At the PBEsol, with HSE06's band energies level, the thallium terbium telluride TlTbTe₂ in R-3m shows a momentum relaxation time of electrons of 21 fs, an electron mobility from full matrix elements, along the best axis of 46 cm²/(V s), a size of the Seebeck coefficient with 10¹⁸ electrons per cm³, by that model of 580 μV/K, an electrons' density-of-states mass on HSE06's bands of 2.72 mₑ, an electron mobility in the basal plane, where the crystal is tetragonal, trigonal or hexagonal of 46 cm²/(V s) and a weighted electron mobility of 190 cm²/(V s).
According to PBEsol, with HSE06's band energies, As2Te2S in R-3m has a momentum relaxation time of electrons of 92 fs, a size of the Seebeck coefficient with 10¹⁸ electrons per cm³, by that model of 230 μV/K, an electrons' density-of-states mass on HSE06's bands of 0.16 mₑ, a weighted electron mobility, the mobility times the density-of-states mass to the power 3/2 of 75 cm²/(V s) and an electron mobility along c, where the crystal is tetragonal, trigonal or hexagonal of 460 cm²/(V s).